Simulation summary

With HSE06 on r²SCAN geometries, we obtain for an O atom (bonded to 1 In and 2 Zn; 3.89 Å from the defect) at an O vacancy (charge +2; the missing O was bonded to 1 In, 1 Ga and 1 Zn; nearest metals Zn at 2.0 Å, In at 2.3 Å, Ga at 2.9 Å, Zn at 3.2 Å and Ga at 3.3 Å) in low-density a-InGaZnO₄ (ρ = 4.75 g/cm³) (remark: such values missed their lab check; a learned potential made the glass; the sign means little, as η is near 1) a C_Q(¹⁷O) of 3.02 MHz.

Calculations on an O atom (bonded to 2 Ga and 1 Zn; 2.93 Å from the defect) at an O vacancy (charge 0; the missing O was bonded to 2 Ga and 1 Zn; nearest metals Ga at 1.6 Å, Ga at 1.6 Å, Zn at 2.4 Å, Zn at 3.2 Å and Zn at 3.6 Å) in amorphous In-Ga-Zn oxide (In:Ga:Zn = 1:1:2) with LAK on r²SCAN geometries (remark: such values missed their lab check; a learned potential made the glass) yield a C_Q(¹⁷O) of 4.21 MHz.

With HSE06 on r²SCAN geometries, we obtain for an O atom (bonded to 3 In; to 4 In without the defect; 2.96 Å from the defect) at an O vacancy holding one H (charge +1; as H on metal; the missing O was bonded to 3 In; nearest metals In at 2.0 Å, In at 2.5 Å, Zn at 2.8 Å, In at 2.9 Å and In at 3.3 Å) in amorphous In-Ga-Zn-O (In:Ga:Zn = 4:2:3) (remark: such values missed their lab check; a learned potential made the glass) a C_Q(¹⁷O) of -3.28 MHz.

With DFT (r2SCAN), we obtain for an O atom (bonded to 3 Ga at 1.82 to 1.95 Å) (the lower in coupling of 2 such) in amorphous Ga2O3 (defect-free, quenched sample 2) (remark: such values missed their lab check; a learned potential made the glass) a C_Q(¹⁷O) of 4.39 MHz and an electric field gradient asymmetry parameter of 0.70.